Computed values

r2SCAN+rVV10//rev-vdW-DF2 gives the surface reaction cyclo[C(O)CHCHCHCHCHCHCH](ads) → cyclo[C(O)CCHCHCHCHCHCH](ads) + H(ads) on Cu(111) (remark: the same calculation in rev-vdW-DF2 missed its lab check) an Ea from the adsorbed reactant of 1.47 eV.
RPBE//rev-vdW-DF2 predicts that the reaction HCOOH* → HCO* + OH* on Mo(110) precovered with 1.7 PhEt per nm² (1.75 nm² cell, PhEt: ethylbenzene) (remark: the search may have missed a lower arrangement of the layer) has an Ea from the adsorbed reactant of 0.33 eV and an activation barrier for the back reaction starting from separately adsorbed products of 1.57 eV.
optB88-vdW//rev-vdW-DF2 predicts that dissociation of surface-bound cyclo[CH2CH2CH2CH2CH] into cyclo[CH2CH2CH2CHCH]* and H* on Al3Ti(110) terminated by Al (remark: the same calculation in rev-vdW-DF2 missed its lab check) has an Ea from the adsorbed reactant of 1.11 eV.
r2SCAN+rVV10//rev-vdW-DF2 gives the reaction CH3C* → CH3* + C* on Si-terminated NiSi2(111) (remark: the same calculation in rev-vdW-DF2 missed its lab check; a stray imaginary mode, so a lower structure may lie near) an Ea from the adsorbed reactant of 2.36 eV.
rev-vdW-DF2 predicts that the reaction Ti(NH2)(Cp)* → Ti(Cp)* + NH2* on N/Ti-terminated TiN(100) (remark: this method missed its lab check) has an Ea from the adsorbed reactant of 1.86 eV.
rev-vdW-DF2 gives the reaction IrCl(CO)* → IrCl* + CO* on Ir(111) (remark: this method missed its lab check) an Ea from the adsorbed reactant of 0.41 eV.
optB88-vdW//rev-vdW-DF2 gives the reaction MoH(NH2)Cp2* → Mo(NH2)Cp2* + H* on Mo/N-terminated β-Mo2N(001) (remark: the same calculation in rev-vdW-DF2 missed its lab check) an Ea from the adsorbed reactant of 0.43 eV.
optB88-vdW//rev-vdW-DF2 gives *CH3CH2CH2C → *CH3CH2CHC + *H over Co(0001) (remark: the same calculation in rev-vdW-DF2 missed its lab check) an Ea from the adsorbed reactant of 0.62 eV.
optB88-vdW//rev-vdW-DF2 gives CCHC(O)CHCCHC* → CCHCCHCO* + CHC* on Ru(0001) (remark: the same calculation in rev-vdW-DF2 missed its lab check) an Ea from the adsorbed reactant of 1.19 eV.
RPBE//rev-vdW-DF2 gives TaNI* + HI* formation from Ta(HI)NI* on the (10-11) plane of ε-TaN with a terminating N layer an Ea from the adsorbed reactant of 0.67 eV.
rev-vdW-DF2 gives the reaction RhCp(CO)2* → Rh(cyclo[CCHCHCHCH])(CO)2* + H* on Rh(111) (remark: this method missed its lab check; it probably has a faster way to split) an Ea from the adsorbed reactant of 0.53 eV and an ETS relative to the gas-phase reactant of -2.64 eV.
optB88-vdW//rev-vdW-DF2 predicts that F transfer from adsorbed Al(N(CH3)2)3F to the Al-terminated RuAl(100) surface to leave adsorbed Al(N(CH3)2)3 (remark: the same calculation in rev-vdW-DF2 missed its lab check) has an Ea from the adsorbed reactant of 0.54 eV.
RPBE//rev-vdW-DF2 predicts that the reaction CH3NH2* → CH3NH* + H* on Si-terminated C49-TiSi2(021) (axes a < c < b) has an Ea from the adsorbed reactant of 0.91 eV and an ETS relative to the gas-phase reactant of 0.39 eV.
rev-vdW-DF2 predicts that the reaction AlH(N(CH3)3)* → AlH* + N(CH3)3* on Pt(111) (remark: this method missed its lab check; a pose with a barely broken bond is lower) has an Ea from the adsorbed reactant of 0.70 eV.
RPBE//rev-vdW-DF2 gives the reaction cyclo[CH2CH2CH2CH2CH2CH]* → cyclo[CH2CH2CH2CH2CHCH]* + H* on Si-terminated hexagonal MoSi2(10-11) an Ea from the adsorbed reactant of 1.58 eV.
r2SCAN+rVV10//rev-vdW-DF2 predicts that AlH(CH3)2* dissociation to AlH(CH3)* and CH3* on Al–Sc-terminated Al3Sc(111) with an adlayer of 16.4 Al atoms nm⁻² (1.16 nm² cell) (remark: the same calculation in rev-vdW-DF2 missed its lab check on clean surfaces' barriers; the surface itself rearranges; the layer rearranges into a lower form than its reference; an adsorbed state may be short-lived; counts from the reactant's rearranged layer) has an Ea from the adsorbed reactant of 0.40 eV.
r2SCAN+rVV10//rev-vdW-DF2 gives the Al(C2H5)Cl* fragmentation step giving AlCl* + C2H5* on a NiAl(110) slab with an Al/Ni mixed termination (remark: the same calculation in rev-vdW-DF2 missed its lab check) an Ea from the adsorbed reactant of 0.66 eV.
rev-vdW-DF2 gives scission of chemisorbed CH3NH into adsorbed CH3N and adsorbed H on CsCl-type RuSi(110) with Ru/Si termination (remark: this method missed its lab check) an Ea from the adsorbed reactant of 0.90 eV.
r2SCAN+rVV10//rev-vdW-DF2 gives the reaction Co(tmeda)(CH3)Cl* → Co(tmeda)Cl* + CH3* on Al/Co-terminated CoAl(110) (tmeda: tetramethylethylenediamine) (remark: the same calculation in rev-vdW-DF2 missed its lab check; the energy of spin polarization is rev-vdW-DF2's; the slab's lower magnetic state isn't used) an Ea from the adsorbed reactant of 0.08 eV.